At the HSE06 hybrid DFT level, the cesium calcium manganese bromide Cs2CaMnBr6 (P-3m1) (remark: without LO-TO splitting) shows a highest phonon wavenumber at q = 0 (without LO–TO splitting) of 250 cm⁻¹.
At the PET-OMat-S (machine-learned potential) level, Pt5Sn intermetallic (P-62m) (remark: without LO-TO splitting) shows a highest phonon wavenumber at q = 0 (without LO–TO splitting) of 172 cm⁻¹.